DFT results

## Au₂Ag₄Y₄CaSr (space group Imm2)
MACE-MPA-0 (machine-learned potential) results
bulk modulus B: 50 GPa

## In₂Al₅As₅Bi₂ (space group R3m)
PBEsol results
bulk modulus B: 57 GPa